Compound, System, Functional, Remark, Interatomic distance from Sb averaged over its first nearest neighbors (1NN) [angstrom], Sb off-center displacement [angstrom], Average distance from the original host atom to its nearest neighbors before substitution [angstrom]
2H-WSe2 (P63/mmc) with Sb on 1% of the Se sites (3.2×10²⁰ cm⁻³), "bulk layered crystal, periodic array of neutral dopants, at the undoped r2SCAN+rVV10 lattice, site symmetry 3m", r²SCAN+rVV10, not checked against measurements, 2.735, 0.27, 2.533